First-principles data

InAl3As4 (space group P-43m), La on Al's site, an ordered alloy
functional: DFT-r2SCAN
Bader charge of the La atom (defect charge 0): 1.67 e

rhombohedral bismuth selenide (space group R-3m, #166), lanthanum on the bismuth site
functional: r2SCAN+rVV10
Bader charge of the La atom (defect charge 0): 1.82 e